Q: What does DFT (r2SCAN) give for Ga₂O₃ [No. 167] (corundum phase, relaxed shear deformation on the (0001) plane in the [11̄00] direction)?
A: The strain perpendicular to the slip plane at a shear strain of 15.8% is 1.5 %, the strain perpendicular to the slip plane at a shear strain of 17.5% is 1.9 %, the strain perpendicular to the slip plane at a shear strain of 21% is 2.9 %, the strain perpendicular to the slip plane at a shear strain of 24.5% is 4.2 % and the strain perpendicular to the slip plane at a shear strain of 28% is 5.7 %.

Task: estimate the DFT (r2SCAN) result for NbN [No. 225] (sheared along [001] on (110), cell otherwise free to relax) (remark: in r2SCAN the structure is unstable, or nearly so, even before it's strained).
Answer: strain perpendicular to the slip plane at a shear strain of 35% -1.6 %, strain perpendicular to the slip plane at a shear strain of 38.5% -2.0 %, strain perpendicular to the slip plane at a shear strain of 42% -2.2 %, strain perpendicular to the slip plane at a shear strain of 45.5% -2.5 %, strain perpendicular to the slip plane at a shear strain of 47.2% -2.6 % and strain perpendicular to the slip plane at a shear strain of 48.1% -2.4 %

Task: estimate the DFT (PBEsol) result for Co [No. 194] (biaxial tension, εxx = εyy, σzz = 0, z ⊥ (0001)).
Answer: strain along the plane normal under 12% biaxial strain -7.7 %, strain along the plane normal under 14% biaxial strain -9.4 % and strain along the plane normal under 16% biaxial strain -11.4 %